DFT results

yttrium silicide Y₃Si₂ (P4/mbm, no. 127), neutral He interstitial, 30-site supercell by HISS → density of states within about 0.4 eV of the Fermi energy 0.590 states/eV per atom
intermetallic MnFe₄Pt₃Ni₂ (C2/m, no. 12), Cu incorporated on the Ni sublattice, 1 of 6 replaced by AM05 → density of states within about 0.4 eV of the Fermi energy 0.878 states/eV per atom, spin polarization around the Fermi energy -37.48 %, net magnetic moment of the simulation cell (spin only) 51.47 μB, highest spin moment of any atom 3.283 μB